Compound & Symmetry & System & Method & Remark & Result \\
\hline
BaSrTi2O6 & P4/mmm & +1.2% biaxial strain in the (100) plane & PBEsol & - & volume per atom 12.4 A^3/atom \\
monoclinic ordered Rb$_{2}$Zn$_{0.5}$Hg$_{0.5}$Cl$_{4}$ & Pm, monoclinic & - & PBEsol & - & conduction-band effective mass 0.76 m0 \\
trigonal ordered Ge$_{0.25}$Si$_{0.75}$C & P3m1, trigonal & - & GFN1-xTB (tight binding) & without LO-TO splitting & highest phonon wavenumber at q = 0 (without LO–TO splitting) 768 cm-1 \\
cubic Ba$_{2}$AgSb (barium silver antimonide) & Fm-3m, cubic & - & AM05 & - & volume per atom 34.6 A^3/atom \\